Computed values

Calculations on InP/In0.5Ga0.5As0.8125P0.0625Sb0.125 on InP(001) with HSE06 + SOC yield an electron barrier from the first layer into the second of -0.305 eV, a hole barrier from the first layer into the second of -0.585 eV, a calculated first layer's gap of 1.38 eV and a calculated second layer's gap of 0.494 eV.
With HSE06 + SOC, we obtain for the InxGa1−xAs (x = 0.25)–GaAs1−xSbx (x = 0.0625) heterointerface grown on GaAs(001) an electron barrier from the first layer into the second of 0.183 eV, a hole barrier from the first layer into the second of 0.000511 eV, a calculated first layer's gap of 0.950 eV and a calculated second layer's gap of 1.13 eV.